Simulation summary

RuAl (CsCl prototype), Σ3 (111)[1-10] symmetric tilt grain boundary, W on Ru site, one Ru atom replaced by solute per 0.62 nm² of GB, 1.2 Å from the boundary plane by r2SCAN (remark: not checked against measurements) -> segregation energy from a substitutional site in bulk RuAl (negative if bound) -0.80 eV